Simulation summary

Formula & Symmetry & System & Theory & Remark & Average electron effective mass [m0] \\
\hline
CsRbNa2Se2 & P4mm, tetragonal & - & r2SCAN meta-GGA & - & 0.27 \\
CsNa2SbSe2S2 & Fmm2, orthorhombic & - & SOGGA11 & - & 1.71 \\
Cs4GaI5 & I4, tetragonal & - & HSE06 hybrid DFT & doubtful & 0.75 \\
RbMgAgTe2 & I-4m2, tetragonal & - & DFT-LDA & - & 0.15 \\
Sr2CaSb2 & Cmc2_1, orthorhombic & - & DFT (PBEsol) & - & 0.29 \\
Ca2SnS3 & P-3m1, trigonal & - & DFT (PBEsol) & doubtful & 0.32 \\
Ga2AlBAs4 & P-42m, tetragonal & - & TASK & - & 0.22 \\
Rh4Sb3AsSe4 & R3 & - & optB86b-vdW & - & 0.33 \\
Ti2Pt2InSb & I-42d, tetragonal & - & vdW-DF3-opt2 & doubtful & 0.70 \\
Li3Zr3Pd2PtGa3 & Imm2, orthorhombic & - & r2SCAN meta-GGA & doubtful & 1.30 \\
Li3Nb3FeOs2Sn3 & Imm2, orthorhombic & - & mBEEF & doubtful & 0.39 \\
Al4Te2SeS & R3m, rhombohedral & - & r2SCAN+D3(BJ) & - & 0.46 \\
ReAlSn & I4mm, tetragonal & - & WC & doubtful: the gap is so narrow that the bands may be inverted & 0.39 \\
WMo2STe3Se2 & Cm, monoclinic & - & rev-vdW-DF2 & doubtful & 0.65 \\
Ag3VTe4 & P-43m, cubic & - & DFT (PBEsol) & doubtful & 2.78 \\
Rb3PSe4 & I-43m, cubic & - & DFT-LDA & - & 0.61 \\
Cu2HgSnTe3Se & Cm & - & HISS & doubtful & 0.08 \\
Cd6TiO8 & Fm-3m, cubic & - & PBEsol+U & doubtful: the gap is so narrow that the bands may be inverted & 0.19 \\
CsRbThSrS4 & P2/m, monoclinic & - & mBEEF & - & 0.81 \\
Ca4Zr3PbO12 & Im-3m, cubic & - & BEEF-vdW & - & 0.37 \\
Na4AuCl3 & Pm-3m, cubic & - & EV93 & - & 0.52 \\
CdMg2Zn2STe4 & Cm, monoclinic & - & SG4 & - & 0.13 \\
MgPbP2O8 & C2/m, monoclinic & - & MGGAC & - & 0.73 \\
Ag2GeTe2Se & Cmc21 & - & HSEsol & - & 0.09 \\
GaAl4BP6 & Cm, monoclinic & - & r2SCAN meta-GGA & - & 0.36 \\
Li2LaBiS4 & P2/m & - & r2SCAN meta-GGA & doubtful & 0.42 \\
MgPb2Se3 & P-3m1, trigonal & ε_biax = +1.2% in the (0001) plane & r2SCAN meta-GGA & doubtful & 0.26 \\
W2Se2STe & Cm, monoclinic & - & vdW-DF-C09 & - & 0.43 \\
ScGaAl2N4 & P4mm & - & DFT-LDA & - & 0.21 \\
AgBi2PO6 & P2/m, monoclinic & - & r2SCAN meta-GGA & - & 1.58 \\
Mg4SSeTe2 & Amm2, orthorhombic & - & HSE06 hybrid DFT & - & 0.25 \\
ScZnAsO & P4/nmm, tetragonal & - & MN12-L & - & 1.23 \\